Calculated properties

Mg3SeS2 (space group P-3m1) / HSE / calculated minimum vertical gap between the valence and conduction bands: 3.87 eV / calculated E_g^SOC: 2.79 eV / theoretical density: 3.24 g/cm^3 / ΔE vs. competing phases: 17 meV atom⁻¹